Simulation summary

Si3H8 adsorbed on the Si-terminated TaSi2(10-12) surface pre-covered by 15.7 F nm⁻², supercell area of 1.53 nm² by r2SCAN+rVV10//rev-vdW-DF2 (remark: the same calculation in rev-vdW-DF2 missed its lab check on clean surfaces; the surface itself rearranges; the layer rearranges into a lower form than its reference; an adsorbed state may be short-lived; it may split as it lands; the layer has a lower arrangement that the search missed; the search may have missed a lower arrangement of the layer; may include a further rebuilding of the surface) => adsorption energy (negative if bound) -0.53 eV
PdSi (Pnma), isostructural with MnP, axes chosen so that b < a < c, pulled parallel to [010], only the axial stress nonzero by r²SCAN (remark: past the first instability in r2SCAN) => distance between the Si-Si neighbours that the load stretches most (at 15% tensile strain) 2.978 Å, distance between the Si-Si neighbours that the load stretches most (at 17.5% tensile strain) 3.012 Å, distance between the Si-Si neighbours that the load stretches most (at 20% tensile strain) 3.043 Å, distance between the Si-Si neighbours that the load stretches most (at 21.2% tensile strain) 3.052 Å, distance between the Si-Si neighbours that the load stretches most (at 22.5% tensile strain) 3.049 Å
initially bare TiN(100) with 8.4 O_N substitutions per nm², recoil ejection of TiO3 from the surface, outward-normal kick to the whole TiO3 group incl. shared ligands, 2 Ti-N and 12 O-Ti bonds to the surface, Ti 0.36 Å below the highest atom, 0.71 nm² cell, 0 K by PBEsol on r2SCAN geometries (remark: not checked against measurements) => frozen-atom removal energy (to take neutral TiO3 far away with every atom frozen) 21.55 eV
post-reaction complex of the ligand exchange TaHBr4 + AlH3 → TaH2Br3 + AlH2Br in the gas phase, singlet state by ωB97X-D3(BJ) => entropy at 298 K and 1 bar relative to the separated reactants -149.3 J/(mol K), Ta-Al distance (additional bond between the two reactants) 2.77 Å, Ta-Al Mayer bond order (additional bond between the two reactants) 0.49, Ta-H distance (additional bond between the two reactants) 1.87 Å, Ta-H Mayer bond order (additional bond between the two reactants) 0.51, total Hirshfeld charge on the first reactant's atoms -0.06 e